Computed values

When the SiCl(CH3)3 + Zn(C2H5)2 → Si(CH2CH3)(CH3)3 + Zn(C2H5)Cl TS (ligand exchange, gas phase) (on the singlet potential energy surface) is calculated with ωB97X-D3(BJ), the Si-Cl distance (breaking bond) is 2.37 Å, the Si-Cl Mayer bond order (breaking bond) is 0.64, the Zn-C distance (breaking bond) is 2.04 Å, the Zn-C Mayer bond order (breaking bond) is 0.72, the Si-C distance (forming bond) is 2.57 Å and the Si-C Mayer bond order (forming bond) is 0.29. When the N recoil in Si3N4 (single run in a 182-atom β-Si3N4 supercell at 0 K, 17.2 eV primary knock-on atom on a threefold axis with 3 Si nearest neighbours, launched roughly 3° from directly away from one of them, 58° from head-on with a bonded atom, 92° from [0001], on a line missing the N atom 2.5 Å ahead by 1.2 Å) is calculated with r²SCAN molecular dynamics, the distance of the struck atom from its site (at 292.62 fs) is 2.91 Å.